Calculations on Ir2Sr3BaO9 in P-3m1 with r2SCAN (remark: doubtful: the cell and its end members may not have kept one structure) yield an excess enthalpy over a mechanical mixture of P-3m1 Ba4Ir2O9 and P-3m1 Sr4Ir2O9 of 43.62 meV/atom.